| compound | space group | case | observed | theory | remark | result |
|---|---|---|---|---|---|---|
| Cs2SnCl4IBr | I4mm | - | - | TM | - | V/N 33.2 Å³ per atom |
| Pb<sub>3</sub>SnO<sub>6</sub> | R-3, rhombohedral | +2% uniaxial strain along [11-20], other dimensions held | - | r2SCAN meta-GGA | without LO-TO splitting | ω<sub>max</sub>(Γ) 643 cm-1 |
| CsLi<sub>2</sub>Bi | Pmmn, orthorhombic | - | - | DFT-LDA | - | computed band gap E<sub>g</sub> 0.26 eV |
| Cs<sub>2</sub>AgAuTiS<sub>4</sub> | C222, orthorhombic | at 1.5 GPa | - | PBEsol+DMFT | - | maximum PM-phase persistent d-shell moment 0.008 μ_B; largest instantaneous d-electron local moment 1.500 μ_B |
| Sr<sub>4</sub>Au<sub>6</sub>GaSi | Fmm2, orthorhombic | - | - | SCAN | - | average DOS within approximately ±0.4 eV of the Fermi level 0.438 states/eV per atom |
| CaN<sub>2</sub>Cl<sub>2</sub> | C2/m, monoclinic | +0.8% biaxial strain in the (001) plane | - | GW (G0W0 from PBEsol) | - | computed band gap E<sub>g</sub> 9.46 eV |
| Ni<sub>9</sub>InSb<sub>2</sub> | P-3m1, trigonal | - | - | DFT-LDA | doubtful: it includes the strain energy of another functional's geometry | energy relative to the composition-weighted average of Ni<sub>3</sub>In and Ni<sub>3</sub>Sb in their Pm-3m forms -38.28 meV per atom |
| Rb<sub>2</sub>HgSe | Fm-3m, cubic | - | - | DFT (PBEsol) | - | m<sub>h</sub>* (harmonic average over directions) 0.699 m0; shear modulus (VRH average) 10.02 GPa; E<sub>Hill</sub> 25.34 GPa; elastic stiffness c11 26.73 GPa; elastic stiffness c12 13.61 GPa |
| HfAl2Si | Cmcm | - | - | DFT (PBEsol) | - | V/N 16.2 Å³ per atom |
| B2 IrAl | - | -2.25% uniaxial strain along [001] | - | PET-OMat-S (machine-learned potential) | - | lowest zone-center optical phonon frequency (negative if imaginary) 282.2 cm-1 |
| HfVGe<sub>2</sub> | Imm2, orthorhombic | - | - | r2SCAN meta-GGA | - | average DOS within approximately ±0.2 eV of the Fermi level 0.788 states/eV per atom; average v<sub>F</sub> 2.389 10⁵ m/s; unscreened plasma energy averaged over polarisation directions 3.002 eV; ρ<sub>0λ</sub> averaged over transport directions 17.58 10⁻¹⁶ Ω m² |
| rhombohedral LiNbO<sub>3</sub> | R3c, rhombohedral | - | thermal conductivity = 4.2 W/(m K) (trigonal, 298 K), thermal conductivity = 4.5 W/(m K) (single crystal, in the basal plane, 300 K), thermal conductivity = 4.4 W/(m K) (single crystal, along c, 300 K) | DFT (PBEsol) | - | lowest zone-center optical phonon frequency (negative if imaginary) 148.9 cm-1; mean κ<sub>lat</sub> (T = 300 K) 4.153 W/(m·K); lattice contribution to the thermal conductivity normal to the c axis at 300 K 3.720 W/(m·K); c-axis lattice thermal conductivity at 300 K 5.018 W/(m·K); average κ<sub>L</sub> at 300 K (isotopically pure) 4.159 W/(m·K) |
| rhombohedral NiF<sub>3</sub> | R-3c, rhombohedral | - | - | TM | - | magnetic moment 0.25 Bohr magnetons per atom |
| HfTi2S6 | P-31m | - | - | vdW-DF-cx | - | V/N 19.7 Å³ per atom |
| TiSi<sub>3</sub>C<sub>4</sub> | R3m, rhombohedral | - | - | r2SCAN meta-GGA | without LO-TO splitting | ω<sub>max</sub>(Γ) 873 cm-1 |
| BaPbS<sub>2</sub> | Pm, monoclinic | - | - | DFT (PBEsol) | - | lowest zone-center optical phonon frequency (negative if imaginary) 48.93 cm-1 |
| Ge<sub>2</sub>Sn<sub>4</sub>SiC | Amm2, orthorhombic | - | - | HISS | - | average DOS within approximately ±0.2 eV of the Fermi level 0.069 states/eV per atom |
| Mg<sub>2</sub>Cd<sub>3</sub>S<sub>4</sub>Se | R3m, rhombohedral | +0.75% biaxial strain in the (10-10) plane | - | MACE-MPA-0 (machine-learned potential) | - | V/N 26.0 Å³ per atom |
| Fe<sub>4</sub>SiGe<sub>3</sub> | Im-3m, cubic | - | - | r2SCAN meta-GGA | - | highest phonon frequency at q = 0 for the cell used in the calculation 327.9 cm-1; energy relative to the composition-weighted average of FeSi and FeGe in their Pm-3m forms 33.13 meV per atom |
| RhBiSe | P2<sub>1</sub>3, cubic | - | - | HSE06 hybrid DFT | - | formation energy per atom -0.60 eV/atom |
| Na<sub>3</sub>Cl<sub>2</sub>Br | P-3m1, trigonal | - | - | DFT (PBEsol) | - | lowest zone-center optical phonon frequency (negative if imaginary) 72.59 cm-1 |
| Ti<sub>3</sub>NbC<sub>2</sub>N<sub>2</sub> | P4mm, tetragonal | on the lattice of Ti3VC2N2 | - | r2SCAN meta-GGA | doubtful | electron-phonon resistivity at 300 K 19.3 micro-ohm cm |
| Pt2AgAu | P2/m | - | - | DFT (PBEsol) | - | average DOS within approximately ±0.2 eV of the Fermi level 0.493 states/eV per atom; average v<sub>F</sub> 6.223 10⁵ m/s; shear modulus (VRH average) 60.46 GPa; E<sub>Hill</sub> 165.8 GPa; ν (Hill average) 0.371; longitudinal sound velocity v<sub>l</sub> (polycrystalline) 4.015 km/s |
| Ta<sub>2</sub>W<sub>4</sub>Ti | R-3m, rhombohedral | - | - | r2SCAN meta-GGA | - | formation energy per atom -0.04 eV/atom |